Simulation summary

Within PBE, the (110) surface plane of Mg2ZnPd [Fm-3m, #225] (6.9 Å slab) is found to have a mean nearest-neighbour distance of 2.748 Å, a distance between the top and bottom atomic planes of the slab of 4.695 Å and a shortest interatomic distance of 2.653 Å. The (11-20) surface plane of tantalum(IV) carbide [P6_3/mmc, #194] (3.7 Å slab) was studied in PBE, where its mean nearest-neighbour distance equals 2.043 Å, its distance between the top and bottom atomic planes of the slab equals 1.909 Å and its shortest interatomic distance equals 2.043 Å. The (11-20) surface plane of bismuth antimonide [R3m, #160] (4.4 Å slab) was studied in TPSS (remark: doubtful), where its WF equals 4.26 eV. InGa2AlO6 [Cm, #8] was studied in PBE0+D3(BJ)-ATM, where its calculated band gap equals 4.30 eV.